Calculations on the neutral C interstitial in W₃MoSi₈ in P2/m (supercell size: 24 atoms) with r²SCAN yield an electronic DOS in a window of about ±0.4 eV centered on the Fermi energy of 0.133 states/eV per atom.

With GGA-PBEsol, we obtain for hcp Ca in P63/mmc (remark: doubtful) an electronic DOS in a window of about ±0.4 eV centered on the Fermi energy of 1.304 states/eV per atom.

With GGA-PBEsol, we obtain for LaCoCuSi2 in I-4m2 an electronic DOS in a window of about ±0.4 eV centered on the Fermi energy of 0.727 states/eV per atom, a DOS spin polarization near EF of -19.13 % and a largest local magnetic moment (spin contribution) of 0.540 μ_B.

Calculations on Hf₃AlC in Cmcm with r²SCAN yield an electronic DOS in a window of about ±0.4 eV centered on the Fermi energy of 0.491 states/eV per atom.